an N dangling bond (backed by three Ga) with added F near the interface of Al2O3 on Al0.25Ga0.75N(0001), 1.2 Å into the Al0.25Ga0.75N from interface 2, the N face, (000-1), of Al0.25Ga0.75N against Al2O3 by HSE06 (remark: one site in one model; shallow levels aren't counted; a lower structure may be missing; the passivant doesn't stay bonded at the defect; the defect moves or rebonds away from this site; its depth differs with its charge) → thermodynamically stable charge state for E_F at the Al₀.₂₅Ga₀.₇₅N valence band maximum 0.00 e, q(E_F = E_CBM), Al₀.₂₅Ga₀.₇₅N -2 e